First-principles data

With GGA-PBEsol, we obtain for the band of the antisymmetric deformation of CH3 bonded to Si (6 modes per cell) at the reacting site before the step O-SiMe3* + SiH2(NEt2)2 → O-SiH2(NEt2)* + SiMe3(NEt2) (earlier: SiMe3(NMe2) binds at O-H and loses NMe2 as HNMe2) on α-cristobalite SiO$_{2}$(101) surface with 4.9 single silanol groups per nm² (1.6 nm² cell) (remark: not checked against measurements) an integrated IR absorption intensity per cell, polarised along the surface normal of 10 km/mol. With rev-vdW-DF2, we obtain for the band of the bend of SiH bonded to three Si (4 modes per cell) at the reacting site after the step Br* + H* → HBr(g) (at two bonded surface atoms (Ge-Br and Ge-H)) on Si(110) surface with all other sites capped by H (1.3 nm² cell) (remark: not checked against measurements; the product may have lower forms) an integrated IR absorption intensity per cell, polarised along the surface normal of 1.6 km/mol.